{"compound": "AlTa10Zn", "space_group": "C2/m", "method": "r2SCAN", "mean Al–neighbor distance (14 nearest neighbors) [angstrom]": 3.012, "mean Zn–neighbor distance (14 nearest neighbors) [angstrom]": 3.015}